zinc-blende InP, (111) plane strained biaxially by +1.5%, remaining dimensions unchanged by DFT (PBEsol) -> mean distance to the nearest neighbour 2.560 Å, shortest distance from In to its first shell of neighbours 2.560 Å, longest distance from In to its first shell of neighbours 2.572 Å